r2SCAN meta-GGA run on AlIn2N3 (No. 36) finished: cell volume per atom = 13.6 Å3/atom
r2SCAN meta-GGA run on Co4MgTh (No. 186) finished: cell volume per atom = 15.2 Å3/atom